formula	symmetry	case	functional	remark	surface energy σ [J/m2]
AlAuTa2(110)	P4mm	6.0 Å film	r2SCAN+SOC	doubtful: it includes the strain energy of another functional's geometry	2.1
AgCrSrTe3(010)	P2_1/m	8.4 Å film	hybrid DFT (HSE06)	doubtful: it includes the strain energy of another functional's geometry	0.5
CoGeMg(100)	P4/nmm	9.6 Å film	HISS	doubtful: it includes the strain energy of another functional's geometry	1.7
Ag5Ga4(110)	I4/mmm	21.0 Å film	GAM	doubtful: it includes the strain energy of another functional's geometry	0.4
B4TaV(11-20)	P6/mmm	4.6 Å film	optB88-vdW	doubtful: it includes the strain energy of another functional's geometry	3.1
GaIn2P2Sb(010)	Cm	8.4 Å film	DFT (r2SCAN)	-	0.5
Mo2Ta3W(100)	Cmmm	6.9 Å film	DFT (r2SCAN)	-	2.9
Br5InNa4(100)	I4/m	19.2 Å film	DFT (r2SCAN)	-	0.2
Ag2GaSnSr(010)	Imm2	6.7 Å film	hybrid DFT (HSE06)	doubtful: it includes the strain energy of another functional's geometry	0.7
N3Sc2Y(100)	Cmcm	5.7 Å film	PET-MAD-S 1.6 (machine-learned potential)	-	1.7
CoFe2Mn2(010)	Fmmm	5.9 Å film	DFT-PBEsol	doubtful	2.8
HfTaN2	P-3m1	(10-10) surface, 10.3 Å film	DFT-PBEsol	-	0.5
NO3Sc3(010)	P2_1/m	6.3 Å film	MACE-MPA-0 (machine-learned potential)	-	1.7
AlPtSr2(11-20)	R3m	8.7 Å film	MS-B86bl	doubtful: it includes the strain energy of another functional's geometry	0.6
AlGaInP3(110)	Cmc2_1	11.6 Å film	GAM	doubtful: it includes the strain energy of another functional's geometry	0.6
O6Si2W(001)	C2/c	4.8 Å film	hybrid DFT (HSE06)	-	1.4
InIrO4(110)	I4_1md	4.6 Å film	optB88-vdW	doubtful: it includes the strain energy of another functional's geometry	1.3
Bi3La7N2(010)	Cmmm	12.7 Å film	DFT-PBEsol	-	0.3
delta′-dititanium nitride(101)	I4_1/amd	3.7 Å film	DFT (r2SCAN)	-	2.6
GePt2Si2(010)	P2_1/m	5.4 Å film	DFT-PBEsol	-	1.4
Cd2HgMg2S5(010)	Cm	6.1 Å film	DFT-PBEsol	-	0.5
AsCaHZn(11-20)	R-3m	4.1 Å film	hybrid DFT (HSE06)	-	0.6
Nb5WMn4	P4/mmm	(101) surface, 9.0 Å film	hybrid DFT (HSE06)	doubtful: it includes the strain energy of another functional's geometry	2.0
V6Mo2Mn	C2/m	(010) surface, 6.4 Å film	DFT-PBEsol	-	3.0
Pt3SSe3Te2	Cm	(010) surface, 3.9 Å film	DFT-PBEsol	-	0.5
GaInTi2(110)	P4/mmm	6.1 Å film	r2SCAN+D3(BJ)	-	1.8
SbZr2(100)	I4/mmm	8.2 Å film	PET-OMAD-S (machine-learned potential)	-	1.6
SrZn(001)	Pnma	6.2 Å film	DFT-PBEsol	-	0.6
CuNiSiSr(11-20)	P-6m2	10.1 Å film	hybrid DFT (HSE06)	doubtful: it includes the strain energy of another functional's geometry	1.1
AlCo4W(10-10)	P-3m1	4.0 Å film	HISS	doubtful: it includes the strain energy of another functional's geometry	1.9
In2GaAl2As5	C2	(100) surface, 9.2 Å film	r2SCAN-L	doubtful: it includes the strain energy of another functional's geometry	0.9
Al4GaPt(110)	I4_1/amd	10.5 Å film	DFT-PBEsol	-	1.3